Computed values

SiGe9 (R3m); DFT-PBEsol; volume 22.5 Å³ per atom
Lu4SiGe3O14 (R-3m); WC (remark: doubtful: it includes the strain energy of another functional's geometry); formation energy -2.90 eV per atom
CdHgZn4S6 (P3m1); Stillinger-Weber (force field); elastic constant C44 23.99 GPa; Poisson's ratio (Hill average) 0.339; longitudinal speed of sound in a polycrystal 4.993 km/s; transverse speed of sound in a polycrystal 2.467 km/s; elastic Debye temperature 296.9 K
TlSnBr3 (R-3), on the lattice of TlSnCl3; r²SCAN0; calculated band gap 3.95 eV